Calculated properties

| Crystal | System | Functional | Remark | log10 of the ratio of the uptake rate on W(110) to that on Si3N4 at 250 °C | log10 of the ratio of the uptake rate on W(110) to that on Si3N4 at 400 °C | log10 of the ratio of the uptake rate on W(110) to that on Si3N4 at 550 °C |
|---|---|---|---|---|---|---|
| bare W(110) versus amorphous Si3N4 with 4.3 NH2 and 4.3 NH per nm² | initial uptake of MoF6 after the inhibitor aniline (100 Pa; a full layer wherever it stays), precursor at 10 Pa | transition-state theory on r2SCAN+rVV10 (no better than guessing on published processes) | this method missed its lab check on sticking probabilities; first steps on ideal surfaces, not a film's selectivity; one patch of a glass that a learned potential made; the slab has a lower form; this approach missed its lab check on selectivity; uptake on W(110) may be too high | 0.2 | 1.0 | 1.7 |